First-principles data

crystal & space group & case & functional & remark & result \\
\hline
SnTi₂ & No. 139 & neutral O in an interstitial position, 27-atom cell & r2SCAN+D3(BJ) & - & density of states within about 0.4 eV of the Fermi level 0.822 states/eV per atom \\
InTa₃ & No. 223 & - & SevenNet-0 (machine-learned potential) & - & volume 19.0 Å³/atom \\
CuPdPtFe & No. 119 & Ag substituting for Pd, 1 in 8 & r²SCAN & - & substitution energy 0.96 eV \\
ZnBaOS & No. 29 & (100) face, 12.5 Å film & HSE & - & ionization potential 4.88 eV \\
Fe₃Mn₁₃ & No. 38 & Zn substituting for Fe (next to 2 Fe and 10 Mn), 1 in 6 & r²SCAN & - & lattice constant a 7.781 Å; lattice constant b 7.735 Å; lattice constant c 7.801 Å; mean distance from the doped site to its 12 nearest neighbours 2.757 Å; change in volume per atom 11.93 % \\
V₆Ti₂C₄AsP₃ & No. 8 & - & r²SCAN & - & volume 11.6 Å³/atom \\
Pt₂Ta₃ZrGe₄ & No. 8 & - & r2SCAN+SOC & - & density of states within about 0.4 eV of the Fermi level 0.351 states/eV per atom \\
NiPdFe₂ & No. 139 & (100) face, 9.0 Å film & GGA-PBEsol & - & density of states within about 0.2 eV of the Fermi level 0.832 states/eV per atom; spin polarisation near the Fermi level -63.49 %; largest spin moment on one atom 3.039 μB \\
ZnCr₄V₅ & No. 123 & - & HSE & - & density of states within about 0.2 eV of the Fermi level 0.576 states/eV per atom \\
Pt₈Mn & No. 139 & Co substituting for Pt (next to 1 Mn and 11 Pt), 1 in 24 & r2SCAN+rVV10 & doubtful & net spin moment of the cell 18.02 μB \\
SrAu2Cu & R-3m & - & r2SCAN+SOC & doubtful: it includes the strain energy of another functional's geometry & formation energy -0.50 eV/atom \\
CuAcTeO₆ & No. 149 & neutral O vacancy, 27-atom cell, from the pure elements & GGA-PBEsol & doubtful: two programs disagree under PBEsol & formation energy 2.03 eV \\
InZnF₆ & No. 148 & (112̄0) face, 7.9 Å film & r2SCAN+rVV10+SOC & - & work function 10.23 eV \\
AlAg & No. 59 & (001) face, 9.4 Å film & TM & doubtful: it includes the strain energy of another functional's geometry & surface energy 1.77 J/m2 \\
TiZr₄Hf₂N₇ & No. 8 & neutral N vacancy (site 4 of 7), 42-atom cell, from the pure elements & r2SCAN+SOC & doubtful: it includes the strain energy of another functional's geometry & formation energy 3.19 eV \\
InMoO₄ & No. 14 & - & HSE & - & calculated band gap 0.81 eV \\